Computed values

Crystal; System; Theory; F-Be bond distance at the defect site [Å]
GaN; Be_Ga–F_N, defect charge -1, near-Cs geometry, strictly C1; PBEsol at r2SCAN's lattice; 1.627